Simulation summary

Q: What does transition-state theory on PBEsol give for a single W adatom on two layers of pseudomorphic Ag on Pt(111) (remark: not checked against measurements; the added element's arrangement is assumed; only a scale, as the barrier is under 3 kT)?
A: The rate per path of hopping in the easiest direction (25 °C) is 4.9e+11 s⁻¹, the rate per path of hopping in the easiest direction (100 °C) is 6e+11 s⁻¹, the rate per path of hopping in the easiest direction (250 °C) is 7.6e+11 s⁻¹ and the rate per path of hopping in the easiest direction (400 °C) is 8.6e+11 s⁻¹.

Task: estimate the r2SCAN ΔSCF on HSE06 geometries result for an O atom (bonded to 2 Si at 1.62 to 1.66 Å with an angle of 130°; 3.3 Å from the defect's centre; 0.8 Å into the amorphous SiO2 from the interface) at a Si dangling bond (backed by three Si) (charge 0; spin moment 1 μB; 0.9 Å into the Si from the interface) in a stack of SiO2 on (001)-oriented Si with 1.5% compressive biaxial strain applied (remark: atoms' shifts narrowly missed their lab check; one small model of the interface; the mean of any spin-split line).
Answer: core-level O 1s binding-energy shift (relative to the same atom without the defect) 0.00 eV

Q: What does r2SCAN ΔSCF on r2SCAN+rVV10 geometries give for a surface Zn atom (bonded to 3 O, and to N of the adsorbate; 1.2 Å below the adsorbate-free surface's top heavy atom) beside intact adsorbed NH3 on (0001)-oriented wurtzite-phase ZnO, surface-hydroxylated to 5.6 bridging OH groups/nm² (adsorbed at an areal density of 0.92/nm²) (remark: the slab has an unscreened polarization field; the slab's own field lowers the top's lines by roughly 0.2 eV against the substrate's; its calibration, in a metal, may not carry over; a bond of the surface opens)?
A: The core-level Zn 2p3/2 binding energy (from the vacuum level of the adsorbate-free surface, calibrated to one measured line) is 1024.50 eV.

Task: estimate the HSE06 on r2SCAN geometries result for an O atom (neighbours Ga at 1.83 Å (which has 4 O), In at 2.08 Å (6 O), In at 2.12 Å (5 O); 2.74 Å from the defect) at interstitial H (charge -1; as H on metal; nearest metals Zn at 1.6 Å, In at 2.4 Å, Ga at 2.9 Å, In at 3.0 Å and In at 3.0 Å) in amorphous In-Ga-Zn oxide (In:Ga:Zn = 4:1:1) (remark: such values missed their lab check; a learned potential made the glass; usually not the lowest form at this charge).
Answer: quadrupole coupling C_Q of ¹⁷O 5.60 MHz and field-gradient asymmetry η 0.66

Q: What does HSE give for the complex formed by a zirconium substitutional on hafnium and a carbon substitutional on oxygen in polar orthorhombic hafnium oxide in Pca2_1, orthorhombic (charge -1, spin 1/2, on the O site with 4 Hf at a mean 2.18 Å, about C1 symmetry, nucleus: O with 3 Hf at 2.08 to 2.12 Å, 4.26 Å from the atom with the most spin) (remark: this charge is never the stable one; the electron may be partly the host's own)?
A: The principal ¹⁷O hyperfine value (smallest in size) is -7.20 MHz, the principal ¹⁷O hyperfine value (middle in size) is -7.23 MHz, the principal ¹⁷O hyperfine value (largest in size) is -15.6 MHz and the core-polarization part of the isotropic ¹⁷O hyperfine coupling is 2.17 MHz.

Task: estimate the r2SCAN+rVV10 result for a top Mg atom (originally bonded to 5 O) carrying 2 SCH3 (the surface has 2 H on its O atoms) on clean MgO(100) (1.41 nm² supercell) (remark: a state may be metastable).
Answer: Bader charge of the Mg atom 1.70 e, total Bader charge of the ligands -1.62 e, outward displacement of the Mg atom 1.12 Å, length of the Mg atom's shortest bond to the surface 1.99 Å and number of the Mg atom's remaining bonds to the surface 2

Q: What does r2SCAN ΔSCF on HSE06 geometries give for a Zr atom (bonded to 7 O at 1.99 to 2.71 Å; 6.9 Å from the defect's centre; 1.3 Å into the orthorhombic Hf0.5Zr0.5O2 from the interface) at interstitial H (charge +1; 1.0 Å into the amorphous SiO2 from the interface) in a stack of o-Hf0.5Zr0.5O2(100)/a-SiO2 heterostructure (remark: atoms' shifts narrowly missed their lab check; one small model of the interface; the alloy is an ordered stand-in)?
A: The core-level Zr 3d binding-energy shift (relative to the mean line inside the orthorhombic Hf0.5Zr0.5O2 without the defect) is 0.30 eV.

Task: estimate the ωB97M-V//ωB97X-D3(BJ) result for the gas-phase dissociation V(NtBu)H3⁻ → V(NtBu)H2⁻ + H (remark: not checked against measurements; unsure, as CCSD(T) disagrees).
Answer: dissociation energy at 0 K 2.38 eV